With DD-r²SCANH, we obtain for 6H hexagonal perovskite Ba₃SrTa₂O₉ a calculated smallest valence-to-conduction band gap at the same k-point of 6.932 eV.

With WC, we obtain for orthorhombic Cs₂PtBi₂ in Cmcm a calculated smallest valence-to-conduction band gap at the same k-point of 0.470 eV.